We ran HSE06 hybrid DFT on trigonal YBiO2S (P3m1, no. 156) and found that its calculated band gap is 3.32 eV. When monoclinic TlSeS (C2, no. 5) is calculated with HSE06 hybrid DFT, the calculated band gap is 1.41 eV. When tetragonal Mn2NiPt9 (P4/mmm, no. 123) is calculated with r2SCAN meta-GGA, the calculated band gap is 0.00 eV. We ran HSE06 hybrid DFT on monoclinic AuAlS2 (Cc, no. 9) and found that its calculated band gap is 2.10 eV. When hexagonal MoBr3 (P63/mcm, no. 193) is calculated with HSE06 hybrid DFT, the calculated band gap is 3.12 eV. We ran HSE06 hybrid DFT on rhombohedral AgBiS2 (R-3m, no. 166) and found that its calculated band gap is 1.11 eV. In the lab, AgBiS2 (phase not stated) shows an optical gap of 0.9 eV (reflectivity). When La2SiO4(CN2) (P21/c) is calculated with HSE06 hybrid DFT, the calculated band gap is 5.52 eV. We ran HSE06 hybrid DFT on C16H13FO2S (P-1) and found that its calculated band gap is 3.51 eV. We ran HSE06 hybrid DFT on monoclinic Ge2SbSe3 (P21/m, no. 11) and found that its calculated band gap is 0.00 eV. When C24H38Br2NiO2P2 (P-1) is calculated with HSE06 hybrid DFT, the calculated band gap is 3.60 eV. We ran HSE06 hybrid DFT on monoclinic Na3NpF7 (Cm, no. 8) and found that its calculated band gap is 4.20 eV. When orthorhombic CsH2F (Pmmn, no. 59) is calculated with HSE06 hybrid DFT, the calculated band gap is 6.66 eV.